bare Cu(111) surface, dicarbonyl(cyclopentadienyl)cobalt adsorbed on a full inhibitor layer of acetic acid (bound by AcOH → C2H3O2* + ½ H2; 6.7 per nm²), in-plane cell area 1.48 nm², pressure of the gas 10 Pa | transition-state theory on rev-vdW-DF2//r2SCAN+rVV10 (remark: not checked against measurements; with estimated vibrations) | log10 of the equilibrium fractional coverage of the molecular (non-dissociated) precursor state at 250 °C, ignoring its reactions: -10.4
hydroxylated monoclinic HfO₂(1̄11) slab with a terminal OH density of 2.3 nm⁻² and a bridging OH density of 2.3 nm⁻², bis(ethylcyclopentadienyl)ruthenium adsorbed on a full inhibitor layer of (dimethylamino)trimethylsilane (bound by SiMe3(NMe2) + H* → SiC3H9* + C2H7N; 3.1 per nm²), less one molecule per cell,, in-plane cell area 1.31 nm², pressure of the gas 10 Pa | transition-state theory on HSE06-D3(BJ)//r2SCAN+rVV10 (remark: not checked against measurements; the reference layer relaxed to a lower form; with estimated vibrations) | log10 of the equilibrium fractional coverage of the molecular (non-dissociated) precursor state at 250 °C, ignoring its reactions: -7.5
α-cristobalite SiO₂(101) slab with 4.9 Si-H terminations per nm² of surface, tetrakis(ethylmethylamido)hafnium adsorbed, in-plane cell area 1.63 nm², pressure of the gas 10 Pa | transition-state theory on r2SCAN+rVV10 (remark: not checked against measurements) | log10 of the equilibrium fractional coverage of the molecular (non-dissociated) precursor state at 250 °C, ignoring its reactions: -9.2
bare Ru(101̄0) surface, MoO2Cl2 adsorbed on a full inhibitor layer of aniline (bound by aniline → C6H6N* + ½ H2; 3.3 per nm²), less one molecule per cell,, in-plane cell area 0.92 nm², pressure of the gas 10 Pa | transition-state theory on rev-vdW-DF2//r2SCAN+rVV10 (remark: not checked against measurements; its electronic state is in doubt; r2SCAN+rVV10's magnetism here may be an artefact; with estimated vibrations) | log10 of the equilibrium fractional coverage of the molecular (non-dissociated) precursor state at 400 °C, ignoring its reactions: 0.0